r2SCAN predicts that tetragonal CaSn2S3 [I4/mmm] has a volume per atom of 24 Å³/atom. HISS predicts that rhombohedral Cd4Zn3S5Te2 [R3m] ((0001) biaxial strain, ε = +0.5%) has a calculated bandgap energy of 0.9 eV. LDA predicts that tetragonal PdNiGe [P4/nmm] (under uniaxial strain of +0.5% in the [110] direction) has a near-Fermi-level density of states (DOS, window half-width ≈ 0.2 eV) of 0.158 states/eV per atom, a strain energy per atom of 0.241 meV atom⁻¹ and an applied uniaxial stress (σ > 0 for tension) of 1.117 GPa. MACE-MPA-0 (machine-learned potential) gives PdCoIn2 [Fm-3m] a softest optical mode frequency at q = 0 (negative if unstable) of 114.8 cm-1. PBEsol gives tetragonal BeTe [P4_2/mnm] (under uniaxial strain of +2% in the [110] direction) a calculated direct gap Eg,dir of 2.131 eV. As measured, unstrained BeTe (zinc blende, F-43m) has a smallest direct gap of 4.1 eV (300 K, optical reflection). PET-MAD-S 1.6 (machine-learned potential) gives B1 InAs (under uniaxial strain of -3% in the [110] direction) a softest optical mode frequency at q = 0 (negative if unstable) of 104.3 cm-1. DD-RSH-CAM gives Sn2SiN4 [P21/m] a calculated bandgap energy of 3.0 eV. SevenNet-l3i5 (machine-learned potential) predicts that Ta4Ti3 [P6/mmm] has an arithmetic mean of the Voigt and Reuss shear moduli of 32.44 GPa, an E_VRH of 91.49 GPa, a single-crystal elastic constant C11 of 218.0 GPa, a single-crystal elastic constant C12 of 156.3 GPa, a single-crystal elastic constant C13 of 148.8 GPa and a single-crystal elastic constant C33 of 192.4 GPa.